DFT results

## InAl3Sb4 (space group Pmm2)
SevenNet-l3i5 (machine-learned potential) results
volume per atom: 31.7 Å^3/atom

## CaRuZn<sub>2</sub> intermetallic (space group P4/mmm, tetragonal)
SCAN results
volume per atom: 17.1 Å^3/atom

## Pb2InTaO6 (space group P4/mmm)
r²SCAN results
remark: doubtful
effective mass of electrons: 0.48 m0

## IrCuGa<sub>4</sub> intermetallic (space group I422, tetragonal)
PET-OMat-S (machine-learned potential) results
lowest zone-centre optic mode frequency (negative when imaginary): 84.85 cm⁻¹

## NbO-type WN
LAK results
electronic density of states near the Fermi level (within about 0.2 eV): 0.238 states/eV per atom

## MgPbCdCuTe<sub>4</sub> (space group P2/m, monoclinic)
GGA-PBEsol results
lowest zone-centre optic mode frequency (negative when imaginary): -55.42 cm⁻¹

## GaBP<sub>2</sub> (space group P-4m2, tetragonal), +0.8% uniaxial strain along [100]
GW (G0W0 from HSE06) results
calculated E<sub>gap</sub>: 1.54 eV

## Sn<sub>2</sub>GeSi (space group Pmm2, orthorhombic), -0.75% uniaxial strain along [010]
SCAN results
electronic density of states near the Fermi level (within about 0.2 eV): 0.045 states/eV per atom

## BaCaAs<sub>2</sub> (barium calcium arsenide) (space group P-6m2, hexagonal), -2% uniaxial strain along [1-100]
optB88-vdW results
volume per atom: 31.4 Å^3/atom

## Ba<sub>2</sub>TeI<sub>2</sub> (space group R-3m, rhombohedral)
r2SCAN+rVV10 results
volume per atom: 47.7 Å^3/atom

## TiTaAl intermetallic (space group P6<sub>3</sub>/mmc, hexagonal)
MS2 results
volume per atom: 16.4 Å^3/atom

## CaCdBi intermetallic (space group I4/mmm, tetragonal)
r²SCAN results
formation energy per atom: -0.58 eV per atom

## CsSbCl<sub>6</sub> (space group R-3, rhombohedral)
GGA-PBEsol results
remark: without LO-TO splitting
maximum zone-center phonon frequency (no LO-TO splitting): 319 cm⁻¹

## AgBO<sub>2</sub> (space group Cc, monoclinic)
r²SCAN results
b-axis length: 12.30 Å
cell parameter along the c axis: 4.412 Å
density ρ: 4.374 g/cc
average nearest-neighbour interatomic distance: 1.544 Å
conventional unit cell angle β: 99.69 °

## K<sub>2</sub>Mg<sub>2</sub>SbP (space group P2<sub>1</sub>/m, monoclinic), 2 + 2 superlattice
GGA-PBEsol results
effective mass of electrons: 0.17 m0

## Sr<sub>3</sub>LaO<sub>4</sub> (strontium lanthanum oxide) (space group C2/m, monoclinic)
r²SCAN results
density ρ: 5.658 g/cc
average nearest-neighbour interatomic distance: 2.547 Å
cell parameter a: 12.10 Å
b-axis length: 3.638 Å
cell parameter along the c axis: 6.314 Å
conventional unit cell angle β: 100.4 °